A P-on-Te substitution in AgCuAl2Te4 (I-4) (sublattice concentration 1/16) was studied in LDA, where its theoretical largest gap near E_F equals 1.050 eV and its theoretical energy gap between occupied and unoccupied states equals 0.000 eV.